Simulation summary

## reduced-density amorphous InGaZnO4 (ρ = 4.75 g cm⁻³), O atom (neighbours Ga at 1.83 Å (which has 3 O), In at 2.13 Å (5 O), In at 2.15 Å (6 O); 2.91 Å from the defect) at an O vacancy (charge +1; the missing O was bonded to 2 Ga and 1 Zn; nearest metals Ga at 1.7 Å, Ga at 1.9 Å, Zn at 2.3 Å, Ga at 3.6 Å and In at 3.8 Å)
HSE06 on r2SCAN geometries results
remark: a learned potential made the glass; this form is never the stable one in HSE06
net s spin on the atom (in its PAW sphere): 0.005 electrons
net p spin on the atom (in its PAW sphere): 0.061 electrons

## a-InGaZnO (In:Ga:Zn = 3:1:1), Zn atom (neighbours O at 1.99, 2.01, 2.02 and 2.05 Å; nearest metal Zn at 3.13 Å; 2.4 Å from the defect) at interstitial H (charge 0; as H on metal; nearest metals In at 1.9 Å, Ga at 2.0 Å, Zn at 2.4 Å, In at 3.5 Å and Zn at 3.6 Å)
HSE06 on r2SCAN geometries results
remark: a learned potential made the glass; the structure isn't a minimum in HSE06; this form is never the stable one in HSE06
net s spin on the atom (in its PAW sphere): -0.004 electrons
net p spin on the atom (in its PAW sphere): -0.004 electrons
net d spin on the atom (in its PAW sphere): 0.001 electrons

## amorphous In-Ga-Zn oxide (In:Ga:Zn = 1:1:2), In atom (neighbours O at 2.02, 2.08, 2.11, 2.14 and 2.57 Å; nearest metal Zn at 3.06 Å; 5.0 Å from the defect) at an O vacancy (charge +1; the missing O was bonded to 2 In and 1 Ga; nearest metals In at 2.1 Å, Ga at 2.5 Å, In at 2.6 Å, Zn at 3.1 Å and In at 4.0 Å)
DFT-r2SCAN results
remark: a learned potential made the glass; this form is never the stable one in HSE06
net s spin on the atom (in its PAW sphere): 0.002 electrons
net p spin on the atom (in its PAW sphere): 0.000 electrons
net d spin on the atom (in its PAW sphere): 0.000 electrons